Computed values

1. monoclinic Sc2V4Zn3C3 in C2/c, #15: DFT (r2SCAN) ω_p 2.21 eV, Fermi velocity v_F (rms) 2.11 ×10⁵ m/s, ρλ 22.8 ×10⁻¹⁶ Ω m², minimum unscreened plasma frequency 1.84 eV, maximum Drude plasma frequency 2.61 eV, ρλ product along the best axis 16.9 ×10⁻¹⁶ Ω m²
2. rhombohedral ScNi9In2 in R-3m, #166: DFT (r2SCAN) ω_p 3.45 eV, Fermi velocity v_F (rms) 2.64 ×10⁵ m/s, ρλ 12.6 ×10⁻¹⁶ Ω m², minimum unscreened plasma frequency 3.24 eV, maximum Drude plasma frequency 3.55 eV, ρλ product along the best axis 12.5 ×10⁻¹⁶ Ω m²
3. orthorhombic Zr3SnS in Pnma, #62: DFT (r2SCAN) ω_p 2.11 eV, Fermi velocity v_F (rms) 3.00 ×10⁵ m/s, ρλ 35.5 ×10⁻¹⁶ Ω m², minimum unscreened plasma frequency 1.87 eV, maximum Drude plasma frequency 2.43 eV, ρλ product along the best axis 26.1 ×10⁻¹⁶ Ω m²
4. tetragonal Ca2CuAu4Al3 in P-4m2, #115: DFT (r2SCAN) ω_p 5.43 eV, Fermi velocity v_F (rms) 7.28 ×10⁵ m/s, ρλ 12.6 ×10⁻¹⁶ Ω m², minimum unscreened plasma frequency 4.10 eV, maximum Drude plasma frequency 5.99 eV, ρλ product along the best axis 10.2 ×10⁻¹⁶ Ω m²
5. VRh6Sb in P4/mmm: DFT (r2SCAN) ω_p 4.22 eV, Fermi velocity v_F (rms) 4.25 ×10⁵ m/s, ρλ 12.3 ×10⁻¹⁶ Ω m², minimum unscreened plasma frequency 3.88 eV, maximum Drude plasma frequency 4.39 eV, ρλ product along the best axis 11.6 ×10⁻¹⁶ Ω m²
6. orthorhombic VRhIr4 in Cmmm, #65: DFT (r2SCAN) ω_p 5.72 eV, Fermi velocity v_F (rms) 5.23 ×10⁵ m/s, ρλ 8.72 ×10⁻¹⁶ Ω m², minimum unscreened plasma frequency 4.48 eV, maximum Drude plasma frequency 6.63 eV, ρλ product along the best axis 6.70 ×10⁻¹⁶ Ω m²
7. Pd7AgAs2 in I4/mmm: DFT (r2SCAN) ω_p 4.34 eV, Fermi velocity v_F (rms) 5.18 ×10⁵ m/s, ρλ 15.6 ×10⁻¹⁶ Ω m², minimum unscreened plasma frequency 4.01 eV, maximum Drude plasma frequency 4.95 eV, ρλ product along the best axis 13.1 ×10⁻¹⁶ Ω m²
8. tetragonal LaOs2Al2B in P4/mmm, #123: DFT (r2SCAN) ω_p 2.81 eV, Fermi velocity v_F (rms) 4.11 ×10⁵ m/s, ρλ 26.9 ×10⁻¹⁶ Ω m², minimum unscreened plasma frequency 2.59 eV, maximum Drude plasma frequency 3.21 eV, ρλ product along the best axis 26.4 ×10⁻¹⁶ Ω m²
9. hexagonal MgIn4Sn in P-6m2, #187: DFT (r2SCAN) ω_p 8.51 eV, Fermi velocity v_F (rms) 12.3 ×10⁵ m/s, ρλ 8.86 ×10⁻¹⁶ Ω m², minimum unscreened plasma frequency 8.47 eV, maximum Drude plasma frequency 8.58 eV, ρλ product along the best axis 8.76 ×10⁻¹⁶ Ω m²
10. Mo3PdN in Pm-3m: DFT (r2SCAN) ω_p 5.68 eV, Fermi velocity v_F (rms) 4.89 ×10⁵ m/s, ρλ 7.76 ×10⁻¹⁶ Ω m²
11. tetragonal Ni14GaAl in P4/mmm, #123: DFT (r2SCAN) ω_p 4.59 eV, Fermi velocity v_F (rms) 2.87 ×10⁵ m/s, ρλ 9.73 ×10⁻¹⁶ Ω m², minimum unscreened plasma frequency 4.17 eV, maximum Drude plasma frequency 4.78 eV, ρλ product along the best axis 9.04 ×10⁻¹⁶ Ω m²
12. orthorhombic ScRhIn in Cmcm, #63: DFT (r2SCAN) ω_p 3.88 eV, Fermi velocity v_F (rms) 4.42 ×10⁵ m/s, ρλ 15.9 ×10⁻¹⁶ Ω m², minimum unscreened plasma frequency 3.55 eV, maximum Drude plasma frequency 4.07 eV, ρλ product along the best axis 14.5 ×10⁻¹⁶ Ω m²
13. orthorhombic Y2Pd5Cu5 in Pmmm, #47: DFT (r2SCAN) ω_p 4.22 eV, Fermi velocity v_F (rms) 5.70 ×10⁵ m/s, ρλ 16.7 ×10⁻¹⁶ Ω m², minimum unscreened plasma frequency 3.50 eV, maximum Drude plasma frequency 5.38 eV, ρλ product along the best axis 10.9 ×10⁻¹⁶ Ω m²
14. hexagonal LaMgCu in P-62m, #189: DFT (r2SCAN) ω_p 3.20 eV, Fermi velocity v_F (rms) 3.20 ×10⁵ m/s, ρλ 16.6 ×10⁻¹⁶ Ω m², minimum unscreened plasma frequency 2.94 eV, maximum Drude plasma frequency 3.66 eV, ρλ product along the best axis 13.4 ×10⁻¹⁶ Ω m²
15. orthorhombic SrPtSn2 in Immm, #71: DFT (r2SCAN) ω_p 3.24 eV, Fermi velocity v_F (rms) 5.31 ×10⁵ m/s, ρλ 27.8 ×10⁻¹⁶ Ω m², minimum unscreened plasma frequency 2.01 eV, maximum Drude plasma frequency 4.38 eV, ρλ product along the best axis 15.9 ×10⁻¹⁶ Ω m²
16. monoclinic Ti4Mn2Zn3C3 in C2/c, #15: DFT (r2SCAN) ω_p 2.50 eV, Fermi velocity v_F (rms) 2.87 ×10⁵ m/s, ρλ 25.0 ×10⁻¹⁶ Ω m², minimum unscreened plasma frequency 1.39 eV, maximum Drude plasma frequency 3.03 eV, ρλ product along the best axis 18.1 ×10⁻¹⁶ Ω m²
17. Sr6BiO8 in Fm-3m: DFT (r2SCAN) ω_p 1.23 eV, Fermi velocity v_F (rms) 2.19 ×10⁵ m/s, ρλ 82.0 ×10⁻¹⁶ Ω m², degree of transport spin polarisation -31 %
18. tetragonal Y5Ni2Sb in I4/mcm, #140: DFT (r2SCAN) ω_p 1.94 eV, Fermi velocity v_F (rms) 2.11 ×10⁵ m/s, ρλ 30.3 ×10⁻¹⁶ Ω m², minimum unscreened plasma frequency 1.90 eV, maximum Drude plasma frequency 2.02 eV, ρλ product along the best axis 30.3 ×10⁻¹⁶ Ω m²
19. tetragonal CaAg8Al4 in I4/mmm, #139: DFT (r2SCAN) ω_p 4.69 eV, Fermi velocity v_F (rms) 7.55 ×10⁵ m/s, ρλ 18.4 ×10⁻¹⁶ Ω m², minimum unscreened plasma frequency 4.43 eV, maximum Drude plasma frequency 5.17 eV, ρλ product along the best axis 14.9 ×10⁻¹⁶ Ω m²
20. Sn5Te6 in C2/m: r2SCAN+rVV10 ω_p 2.82 eV, Fermi velocity v_F (rms) 4.66 ×10⁵ m/s, ρλ 31.9 ×10⁻¹⁶ Ω m², minimum unscreened plasma frequency 2.70 eV, maximum Drude plasma frequency 2.90 eV, ρλ product along the best axis 29.9 ×10⁻¹⁶ Ω m²
21. HfNiSi3 in Cmmm: DFT (r2SCAN) ω_p 3.32 eV, Fermi velocity v_F (rms) 5.94 ×10⁵ m/s, ρλ 28.4 ×10⁻¹⁶ Ω m², minimum unscreened plasma frequency 2.24 eV, maximum Drude plasma frequency 3.86 eV, ρλ product along the best axis 21.6 ×10⁻¹⁶ Ω m²
22. Ti6ZnAl5 in Cmmm: DFT (r2SCAN) ω_p 2.87 eV, Fermi velocity v_F (rms) 3.44 ×10⁵ m/s, ρλ 22.4 ×10⁻¹⁶ Ω m², minimum unscreened plasma frequency 2.51 eV, maximum Drude plasma frequency 3.05 eV, ρλ product along the best axis 20.0 ×10⁻¹⁶ Ω m²
23. HfMn4P2 in P42/mnm: DFT (r2SCAN) ω_p 1.99 eV, Fermi velocity v_F (rms) 1.66 ×10⁵ m/s, ρλ 24.0 ×10⁻¹⁶ Ω m², minimum unscreened plasma frequency 1.77 eV, maximum Drude plasma frequency 2.09 eV, ρλ product along the best axis 22.2 ×10⁻¹⁶ Ω m²
24. tetragonal Sc2CuAu2ZnAl2 in P-4m2, #115: DFT (r2SCAN) ω_p 4.68 eV, Fermi velocity v_F (rms) 7.96 ×10⁵ m/s, ρλ 18.7 ×10⁻¹⁶ Ω m², minimum unscreened plasma frequency 4.55 eV, maximum Drude plasma frequency 4.74 eV, ρλ product along the best axis 18.4 ×10⁻¹⁶ Ω m²
25. MgPtZn2 in Pmmn: DFT (r2SCAN) ω_p 6.63 eV, Fermi velocity v_F (rms) 9.26 ×10⁵ m/s, ρλ 10.9 ×10⁻¹⁶ Ω m², minimum unscreened plasma frequency 5.78 eV, maximum Drude plasma frequency 7.80 eV, ρλ product along the best axis 8.22 ×10⁻¹⁶ Ω m²
26. BaCa2IrO5 in Immm: DFT (r2SCAN) ω_p 2.52 eV, Fermi velocity v_F (rms) 4.08 ×10⁵ m/s, ρλ 31.8 ×10⁻¹⁶ Ω m², minimum unscreened plasma frequency 0.14 eV, maximum Drude plasma frequency 4.33 eV, ρλ product along the best axis 10.7 ×10⁻¹⁶ Ω m²
27. Ir2VGa in P4/mmm: DFT (r2SCAN) ω_p 4.96 eV, Fermi velocity v_F (rms) 5.89 ×10⁵ m/s, ρλ 13.0 ×10⁻¹⁶ Ω m², minimum unscreened plasma frequency 4.53 eV, maximum Drude plasma frequency 5.73 eV, ρλ product along the best axis 10.2 ×10⁻¹⁶ Ω m²
28. Rh2CuZn8 in Immm: DFT (r2SCAN) ω_p 5.28 eV, Fermi velocity v_F (rms) 7.06 ×10⁵ m/s, ρλ 13.1 ×10⁻¹⁶ Ω m², minimum unscreened plasma frequency 3.60 eV, maximum Drude plasma frequency 6.13 eV, ρλ product along the best axis 10.1 ×10⁻¹⁶ Ω m²
29. trigonal Ti2Ru3Ga in P-3m1, #164: DFT (r2SCAN) ω_p 3.27 eV, Fermi velocity v_F (rms) 3.23 ×10⁵ m/s, ρλ 16.3 ×10⁻¹⁶ Ω m², minimum unscreened plasma frequency 2.63 eV, maximum Drude plasma frequency 3.54 eV, ρλ product along the best axis 14.1 ×10⁻¹⁶ Ω m²
30. orthorhombic HfPd2Pt5 in Fmmm, #69: DFT (r2SCAN) ω_p 4.11 eV, Fermi velocity v_F (rms) 3.39 ×10⁵ m/s, ρλ 11.1 ×10⁻¹⁶ Ω m², minimum unscreened plasma frequency 3.69 eV, maximum Drude plasma frequency 4.55 eV, ρλ product along the best axis 9.44 ×10⁻¹⁶ Ω m²
31. monoclinic IrPd3Sn4 in Pm, #6: DFT (r2SCAN) ω_p 3.93 eV, Fermi velocity v_F (rms) 6.62 ×10⁵ m/s, ρλ 22.4 ×10⁻¹⁶ Ω m², minimum unscreened plasma frequency 2.89 eV, maximum Drude plasma frequency 4.55 eV, ρλ product along the best axis 18.3 ×10⁻¹⁶ Ω m²
32. Mn2RhSe4 in Cm: DFT (r2SCAN) ω_p 1.61 eV, Fermi velocity v_F (rms) 2.39 ×10⁵ m/s, ρλ 49.2 ×10⁻¹⁶ Ω m², minimum unscreened plasma frequency 1.49 eV, maximum Drude plasma frequency 1.71 eV, ρλ product along the best axis 46.0 ×10⁻¹⁶ Ω m²